{"compound": "SrMo₂N₂", "space_group": "P3̄m1, trigonal", "method": "linear response in PBEsol", "electron-phonon coupling λ": 0.37}
{"compound": "LaPdBi₂", "space_group": "P4/nmm, tetragonal", "method": "r2SCAN+rVV10", "net moment [μB/atom]": 0.00}